## gaseous trihydrido(trimethylamine)aluminium (AlH3(NMe3)), Al atom (bonded to 3 H and N), isolated gas-phase molecule
RPBE ΔSCF on r²SCAN+rVV10 geometries results
remark: its lab check passed, but lacked some of these elements
ΔBE(Al 2p3/2) vs. gas-phase AlCl3 (reference Al bonded to 3 Cl): -3.94 eV

## HF adsorbed on α-cristobalite SiO2(101) with 4.9 Si-CH3 per nm², molecularly adsorbed at 0.61 per nm²
RPA+rSE@PBEsol//r²SCAN+rVV10 results
remark: not checked against measurements
adsorbate binding energy E_b (more negative = stronger binding): -0.42 eV

## the reaction MoO(NH3)* → MoO(NH2)* + H* on Mo/N-terminated β-Mo2N(001)
rev-vdW-DF2 results
remark: this method missed its lab check
activation barrier relative to the adsorbed reactant: 0.41 eV

## surface-hydroxylated m-HfO2(-111) (2.3 OH_t and 2.3 OH_br per nm²), surface O atom (bonded to H and 2 Hf; 0.3 Å below the adsorbate-free surface's top heavy atom) beside the adsorbed product of the step O-H* + Hf(OtBu)4 → O-Hf(OtBu)3* + tBuOH, adsorbate coverage of 0.76 per nm²
r²SCAN+rVV10 results
remark: the product may have lower forms
bond length d(O-H): 0.96 angstrom
minimum O–Hf bond length: 2.23 angstrom
longest O–Hf bond length: 2.28 angstrom

## Al(N(CH3)2)2(Me-amd)* on Al–Rh-terminated RhAl(110), Me-amd: N,N'-dimethylacetamidinate
rev-vdW-DF2 results
closest Al(ads)–Rh(surf) contact: 2.42 angstrom
minimum Al(ads)-Al(surf) bond distance: 2.78 angstrom
closest N(ads)–Al(surf) contact: 2.02 angstrom
longest Al–N bond in the adsorbed species: 1.97 angstrom
longest C–N bond in the adsorbed species: 1.48 angstrom
carbon–carbon bond length in the adsorbate: 1.51 angstrom

## reaction CH3OH* + F* → CH3O* + HF* on the Mo(110) surface
non-spin-polarized r²SCAN+rVV10//rev-vdW-DF2 in VASP results
remark: the same calculation in rev-vdW-DF2 missed its lab check; these minima needn't be the lowest
ΔE‡_fwd relative to the local minimum adjoining the TS on the reactant side: 0.632 eV
reverse activation barrier from the local minimum immediately after the transition state: 0.298 eV

## dissociative electron ionisation of an isolated GeH(OH)3 molecule into GeH(OH)2⁺, neutral OH and 2 outgoing electrons
r²SCAN-D4//ωB97X-D3(BJ) results
remark: not checked against measurements
thermochemical threshold E_th(0 K): 11.87 eV

## CrB-type SrSi, r2SCAN-relaxed structure, c < a < b
PBEsol + Boltzmann transport with a constant relaxation time results
remark: the same calculation in r2SCAN missed its lab check on Hall coefficients for a constant mean free path; the mean Hall coefficient's sign depends on the scattering that is assumed; so anisotropic that a polycrystal's value can lie far from the mean
ordinary low-field Hall coefficient R_H for B ∥ a at 295 K (negative for electrons): -12.1 ×10⁻¹⁰ m³/C
ordinary low-field Hall coefficient R_H for B ∥ b at 295 K (negative for electrons): 17.9 ×10⁻¹⁰ m³/C
ordinary Hall resistivity per unit field ρ_H/B at 295 K for weak B along c (negative for electron-like conduction): 8.28 ×10⁻¹⁰ m³/C
ordinary Hall coefficient R_0 in the weak-field limit at 295 K, averaged over directions (negative for electron-like carriers): 4.68 ×10⁻¹⁰ m³/C

## a free-standing (001) film of 6 cation layers cut from polar orthorhombic (Pca21) Hf0.5Zr0.5O2, polar axis c, Hf and Zr in alternate planes, with 2 HCl taken up on each face per 26 Å² cell, faces named by its polarization as cut
PBEsol on r²SCAN+rVV10 geometries results
remark: not checked against measurements; the film left that phase as it relaxed, and what it became depends on the search
surface excess energy per unit area relative to the parent crystal and gaseous HCl at 0 K, averaged over both sides: -0.199 J/m2
E − E_ref (ref.: bulk monoclinic P21/c with isolated HCl at 0 K): 1.2 meV per cation

## intermetallic Al6Re (#63), (011)-oriented single crystal, current direction [100], completely diffuse boundary scattering at the surfaces
r²SCAN + a Boltzmann size-effect model results
remark: not checked against measurements; its bulk resistivity comes from a calculation that missed its lab check
film resistivity ρ at t = 5 nm, T = 295 K: 148 micro-ohm cm
film resistivity ρ at t = 10 nm, T = 295 K: 117 micro-ohm cm
film resistivity ρ at t = 20 nm, T = 295 K: 101 micro-ohm cm

## aluminum nitride (AlN) (#186), wurtzite, (0001)[2-1-10] shear, all other stress components relaxed
PBEsol results
remark: not checked against measurements
shear strain (engineering) at peak stress: 24.5 %

## (Gd, Ge)-codoped ZrO2 in the antipolar Pbca structure (12.5% and 6.25% cation substitution, respectively, with compensating vacancies at 3.12% of O sites), cell and ions relaxed to zero stress, single Zr26Gd4Ge2O62 SQS cell
PBEsol results
remark: not checked against measurements
min(a_pc, b_pc, c_pc): 5.090 angstrom
intermediate edge length of the pseudocubic cell: 5.115 angstrom
largest of the three pseudocubic cell lengths: 5.247 angstrom

## alpha-Co, vacancy-assisted diffusion of substitutional Mo on Co sites, path: the lowest for long-range travel
RPBE results
remark: a rival form or path lies close; this method missed its lab check
migration volume ΔV_m = ∂E_m/∂P: 2.5 Å3
∂E_m/∂ε_biax in the (001) plane, tensile strain positive: -31 meV/%
min. dE_m/dε over orientations (uniaxial stress ∥ [100], tensile ε > 0): -42 meV/%
maximum strain derivative of the migration barrier over orientations, uniaxial stress along [100] (tensile strain positive): 47 meV/%

## a-InGaZnO4 at a low density of 5.24 g/cm³, Zn atom (bonded to 3 O; to 4 O without the defect; 2.66 Å from the defect) at an O vacancy (charge 0; the missing O was bonded to 1 In and 3 Zn; nearest metals Zn at 1.8 Å, In at 1.9 Å, Zn at 2.3 Å and Zn at 2.7 Å)
r²SCAN results
remark: such values missed their lab check; a learned potential made the glass
nuclear quadrupole coupling constant C_Q of ⁶⁷Zn: 60.0 MHz
η_Q: 0.26

## gaseous WO2Cl, 10 Pa in N2 carrier gas at 100 Pa
unimolecular rate theory on ωB97M-V//PBE0-D3(BJ) results
remark: this method missed its lab check on main-group rates; spin-contaminated
log10 of the upper limit to the total single-step unimolecular decomposition rate in s⁻¹ at 100 °C: -51.7
log10 of the upper limit to the total single-step unimolecular decomposition rate in s⁻¹ at 200 °C: -38.1
log10 of the upper limit to the total single-step unimolecular decomposition rate in s⁻¹ at 300 °C: -29.3
log10 of the upper limit to the total single-step unimolecular decomposition rate in s⁻¹ at 400 °C: -23.1

## isolated neutral Mg–Ta atom pair, minimum-energy electronic state among those found
scalar-relativistic r²SCAN results
highest occupied one-electron energy level at an internuclear separation of 0.25 Å: -4.58 eV
highest occupied one-electron energy level at an internuclear separation of 0.3 Å: -4.58 eV
highest occupied one-electron energy level at an internuclear separation of 0.35 Å: -4.66 eV
highest occupied one-electron energy level at an internuclear separation of 0.4 Å: -4.75 eV
highest occupied one-electron energy level at an internuclear separation of 0.45 Å: -4.81 eV
highest occupied one-electron energy level at an internuclear separation of 0.5 Å: -4.78 eV

## α-Al2O3, P incorporated on the O sublattice, charge 0, spin 1/2, about C2 symmetry, nucleus: O with 4 Al at 1.85 to 1.95 Å, 2.95 Å from the atom with the most spin, mean of 2 alike
r²SCAN on HSE06 geometries results
¹⁷O NQCC: -2.41 MHz
net unpaired spin inside the atomic Voronoi polyhedron: 0.016 electrons

## amorphous Si3N4 with surface densities of 4.3 NH2 and 4.3 NH per nm², reaction [C8H17O3P]H* + MoCl5 → [C8H17O3P]MoCl4* + HCl at a full inhibitor layer of octylphosphonic acid (bound by OctPO3H2 + NH2* → PC8H18O3* + NH3; 4.3 per nm²), supercell area of 1.16 nm²
optB88-vdW//r²SCAN+rVV10 results
remark: not checked against measurements; from a constrained structure, not a true saddle; its edge-sharing tetrahedra may be unusually reactive; one patch of a glass that a learned potential made; the products lie above the transition state; the slab has a lower form
apparent barrier (transition state vs. separated reactants): 1.81 eV

## MoOCl4* → MoCl4* + O* on Mo-precovered, Si-terminated tetragonal MoSi2(112) (19.4 Mo/nm²), A = 1.24 nm²
r²SCAN+rVV10//rev-vdW-DF2 results
remark: the same calculation in rev-vdW-DF2 missed its lab check on clean surfaces' barriers; the surface itself rearranges; the layer rearranges into a lower form than its reference; an adsorbed state may be short-lived; it may split as it lands; the barrier may be far too high, as the path may not begin at the reactant's lowest pose; only an estimate, as no saddle converged
activation barrier relative to the adsorbed reactant: 0.40 eV

## amorphous mixed oxide of indium, gallium and zinc in the atomic proportions 1:3:2, 12 In atoms, melt-quench model no. 1, without defects
r²SCAN results
remark: such values missed their lab check, which had only other elements; a learned potential made the glass
overall mean magnitude of the ¹¹⁵In NMR quadrupolar coupling C_Q: 251 MHz
site-averaged magnitude of the ¹¹⁵In NMR quadrupolar coupling C_Q (8 sites with 5 O in the first coordination shell): 260 MHz
site-averaged magnitude of the ¹¹⁵In NMR quadrupolar coupling C_Q (3 sites with 6 O in the first coordination shell): 220 MHz

## the gas-phase reaction InI3 → InI2 + I
r²SCAN-D4//PBE0-D3(BJ) results
remark: not checked against measurements
reaction enthalpy for bond cleavage at 298 K: 237.5 kJ mol⁻¹

## amorphous mixed oxide of indium, gallium and zinc in the atomic proportions 3:2:1, O atom (bonded to 2 In and 1 Ga; to 3 In and 1 Ga without the defect; 3.09 Å from the defect) at interstitial H (charge -1; as a hydroxyl; nearest metals Zn at 2.6 Å, Ga at 2.6 Å, In at 2.8 Å, Ga at 2.9 Å and Zn at 3.3 Å)
r²SCAN results
remark: not checked against measurements; a learned potential made the glass; metals trap two of the electrons, and in HSE06 such forms are almost never as stable as charge +1; includes a lasting rearrangement of the glass; without the cell's charged background, about 0.2 eV higher per unit of positive charge; with the core hole its sign may differ
initial-state O 1s binding energy relative to the average for oxygen in the defect-free film: -0.10 eV
O 1s binding energy shift without final-state effects, relative to the same atom in the absence of the defect: -0.28 eV

## 4H-SiC (P63mc), As on Si's site next to interstitial O, 4H polytype, charge +1, C1 symmetry, local vibrational mode: the only one, an asymmetric C-O-Si stretch
PBEsol at r²SCAN's lattice results
vibrational frequency in the harmonic approximation: 1290 cm-1

## RuAl (Pm-3m), in shear on (110) along [1-11], other stresses relaxed
PBEsol results
remark: the same calculation in r2SCAN missed its lab check; in r2SCAN an instability sets in before the peak
ideal shear strength (ISS) taken as the first peak in true stress: 17.9 GPa

## isolated neutral Tc–Tl atom pair, lowest-energy state found, with respect to the isolated atoms
scalar-relativistic ωB97M-V results
remark: not checked against measurements
E_int at R = 0.4 Å: 7901.3 eV
E_int at R = 0.45 Å: 5510.4 eV
E_int at R = 0.5 Å: 3946.4 eV
E_int at R = 0.6 Å: 2176.4 eV
E_int at R = 0.7 Å: 1265.3 eV
E_int at R = 0.8 Å: 748.0 eV

## L12 NbZn3, r2SCAN lattice parameters and atomic positions
r²SCAN results
ρ₀λ figure of merit in the constant-mean-free-path approximation: 15.0 ×10⁻¹⁶ Ω m²

## Si, Al–In defect pair (Al_Si–In_Si), charge -1, spin 1/2, about C3v symmetry, nucleus: Si with 3 Si at 2.33 to 2.34 Å and 1 In at 2.52 Å, 4.17 Å from the atom with the most spin, mean of 3 alike
DD-PBE0 on HSE06 geometries results
remark: the isotropic part lacks core polarization
isotropic part of the ²⁹Si hyperfine tensor: -4.83 MHz
b(²⁹Si) (A∥ = a + 2b): -3.49 MHz

## bixbyite In2O3 (Ia-3), N on O's site next to a vacancy of In, charge +2, on the In site with 6 O at 2.13 to 2.23 Å, atom: In with 5 O at 2.07 to 2.17 Å, 2.3 Å from the defect
PBEsol ΔSCF on r²SCAN geometries results
remark: such values missed their lab check, which had only other elements
In 3d BE shift referenced to the same crystallographic site in the pristine host: 1.06 eV
In 3d core-level shift with respect to the site-averaged pristine bulk value: 1.07 eV

## H-passivated 4H-SiC(0001), neutral N atom on C's site, surface supercell of 0.98 nm²
rev-vdW-DF2//r²SCAN+rVV10 results
remark: r2SCAN+rVV10 missed its lab check
E(layer 2) − E(layer 6): -0.06 eV
segregation energy from layer 6 to layer 4, negative if favorable: 0.09 eV

## amorphous mixed oxide of indium, gallium and zinc in the atomic proportions 2:1:1, Ga atom (bonded to 4 O; 3.38 Å from the defect) at an O vacancy (charge 0; the missing O was bonded to 1 In, 1 Ga and 1 Zn; nearest metals Ga at 1.5 Å, In at 1.9 Å, Zn at 2.5 Å, Ga at 3.4 Å and Zn at 3.5 Å)
LAK on r²SCAN geometries results
remark: such values missed their lab check; a learned potential made the glass
C_Q(⁷¹Ga): 16.7 MHz

## intermetallic Ru2Al3 (#139), N bound to the Al vacancy, lowest in energy of the symmetry-distinct Al sites, N coordination: 1 Al + 4 Ru
r²SCAN results
minimum N-Al distance: 1.97 angstrom
minimum N-Ru distance: 2.05 angstrom
d(N–V_Al) with the vacancy at the nearest ideal Al site: 1.07 angstrom

## interstitial H in amorphous In-Zn oxide (In:Zn = 1:2), 156-atom sample no. 7
HSE06 (relaxed in HSE06) + transition-state theory with r²SCAN prefactors results
remark: a learned potential made the glass; the activation energy is too high, to judge by measurements; a lower path may be missing
activation energy of the defect's diffusivity at charge +1, 100 to 400 °C: 1.21 eV
common logarithm of the pre-exponential diffusion constant D₀ in cm² s⁻¹, charge state +1, 100 to 400 °C: -0.9